First-principles data

(110)-oriented silicon with hydrogen surface termination outside the reaction site, band of the symmetric stretch of H bonded to two Si (one mode per cell) at the reacting site after the step Si2H5* → SiH* + SiH4(g) (at two bonded surface atoms (Si-Si2H5 and Si-H)), 1.3 nm² cell | DFT (PBEsol) (remark: the product may have lower forms) | harmonic frequency: 949 cm-1